Computed values

Task: estimate the DFT-PBEsol result for the Sn4As3Se (101) surface [I4/mmm].
Answer: WF 4.5 eV

Q: What does DFT (r2SCAN) give for the OsGeSi (101) surface [Cmce]?
A: The WF is 4.8 eV.

Task: estimate the DFT (r2SCAN) result for the Ta6O (01-1) surface [P-1].
Answer: WF 3.8 eV

Task: estimate the DFT-PBEsol result for the Sc3B3N (11-1) surface [C2/m].
Answer: WF 3.1 eV

In the lab, InAs (F-43m) shows a work function of 4.9 eV (single crystal, (110) face, n-type).
Task: estimate the DFT (r2SCAN) result for the (110) surface of rock-salt InAs [Fm-3m].
Answer: WF 4.5 eV

Task: estimate the DFT (r2SCAN) result for the YMoN2 (012) surface [Pnma].
Answer: WF 3.7 eV

Task: estimate the DFT (r2SCAN) result for the HfTaP2 (10-14) surface [P6_3/mmc].
Answer: WF 4.2 eV

Task: estimate the DFT (r2SCAN) result for the FeCoNi2 (102) surface [P4/mmm].
Answer: WF 4.9 eV

Q: What does DFT-PBEsol give for the Sc2Nb2VIn (110) surface [P4/mmm]?
A: The WF is 4.1 eV.

Task: estimate the DFT (r2SCAN) result for the epsilon-Ag3Sn (001) surface [Pmmn].
Answer: WF 4.3 eV

Task: estimate the DFT (r2SCAN) result for the CoNiPt (110) surface [Imm2].
Answer: WF 5.1 eV

Q: What does DFT (r2SCAN) give for the PtBe2Al (100) surface [Fm-3m]?
A: The WF is 4.2 eV.

Task: estimate the DFT (r2SCAN) result for the LuNi2B2C (112) surface [I4/mmm] (no spin).
Answer: WF 4.2 eV

Q: What does DFT (r2SCAN) give for the Mg4O (01-12) surface [R-3m]?
A: The WF is 3.4 eV.

Q: What does DFT (r2SCAN) give for the NaYB8 (201) surface [Cmmm]?
A: The WF is 3.8 eV.

Task: estimate the r²SCAN+D4 result for the SiS (101) surface [Pnma].
Answer: WF 5.3 eV